Computed values

Task: estimate the optB88-vdW//r2SCAN+rVV10 result for HfCl4 adsorbed on a full inhibitor layer of (dimethylamino)trimethylsilane (bound by SiMe3(NMe2) + H* → SiC3H9* + C2H7N; 0.7 per nm²) on methylated amorphous SiO2 (a model of SiOCH), with 2.8 Si-CH3 and 1.4 OH per nm² (1.45 nm² cell) (remark: not checked against measurements; one patch of a glass that a learned potential made; the slab may have a lower form).
Answer: molecular adsorption energy (negative if bound) -0.62 eV

Q: What does ωB97M-V//ωB97X-D3(BJ) give for the gas-phase dissociative electron attachment e⁻ + W(NtBu)2(NMe2)2 → W(NtBu)2(NMe2) + NMe2⁻ (remark: not checked against measurements)?
A: The thermochemical threshold at 0 K is 3.15 eV.

Q: What does PBE0-D3(BJ) give for gaseous TeH(OH)?
A: The central-atom-to-ligand Te-H distance is 1.667 angstrom, the central-atom-to-ligand Te-O distance is 1.964 angstrom, the intrinsic atomic orbital partial charge on the central tellurium is 0.45 e and the Bader charge of the central Te atom is 0.78 e.

Task: estimate the ωB97M-V with measured sublimation enthalpies result for the reaction Ni(tmeda)Cl2(g) + [Al(CH3)3]2(g) → Ni(s) + 2 Al(CH3)2Cl(g) + tmeda(g) + C2H2(g) + 2 H2(g) (tmeda: tetramethylethylenediamine) (remark: this method missed its lab check).
Answer: enthalpy of reaction at 298 K 2.59 eV